Simulation summary

SevenNet-l3i5 (machine-learned potential) run on monoclinic Sn2ZrHfS8 in C2/m, +1.2% biaxial strain in the (001) plane finished: energy relative to the unstrained cell = 1.618 meV/atom, mean in-plane stress, positive in tension = 0.866 GPa
DFT-r2SCAN run on W3CrO12 in Cm, +3% biaxial strain in the (001) plane finished: energy relative to the unstrained cell = 7.647 meV/atom, mean in-plane stress, positive in tension = 3.960 GPa
MEAM (force field) run on orthorhombic Al3Fe5 in Cmmm, +1.5% uniaxial strain along [001] finished: energy relative to the unstrained cell = 1.489 meV/atom, uniaxial stress, positive in tension = 2.596 GPa
PET-OMat-S (machine-learned potential) run on trigonal Al2Co3Mn in P-3m1, +1.5% uniaxial strain along [0001] finished: energy relative to the unstrained cell = 2.539 meV/atom, uniaxial stress, positive in tension = 4.604 GPa
MACE-MPA-0 (machine-learned potential) run on orthorhombic Co2PuSi2 in Fmmm, +2.25% uniaxial strain along [100], other dimensions held finished: energy relative to the unstrained cell = 4.584 meV/atom, uniaxial stress, positive in tension = 4.236 GPa
rVV10 run on rhombohedral CB4Cl6O in R3m, +4.5% shear strain between [0001] and [11-20] finished: energy relative to the unstrained cell = 0.580 meV/atom, shear stress = 0.198 GPa
PET-OMat-S (machine-learned potential) run on 15R-ZnS in R3m, -0.75% uniaxial strain along [0001] finished: energy relative to the unstrained cell = 0.427 meV/atom, uniaxial stress, positive in tension = -0.901 GPa
SevenNet-l3i5 (machine-learned potential) run on rhombohedral SnB2VO6 in R-3, -2.4% uniaxial strain along [0001], other dimensions held finished: energy relative to the unstrained cell = 1.767 meV/atom, uniaxial stress, positive in tension = -2.132 GPa